At the PBEsol level, randomly distributed C interstitials in cobalt disilicide (CoSi2) (Fm-3m) (concentration of 2.9 per 100 lattice sites, starting from the MLIP-selected site) (remark: the interstitials may not be on their most stable site; not fully relaxed) shows a typical nearest-neighbor distance d(C–C) of 4.87 Å, a typical dNN(C→Co) of 2.03 Å, a typical dNN(C→Si) of 2.01 Å, a typical nearest-neighbor distance d(Co–Co) of 3.69 Å, a typical dNN(Co→Si) of 2.24 Å and a typical nearest-neighbor distance d(Si–Si) of 2.59 Å.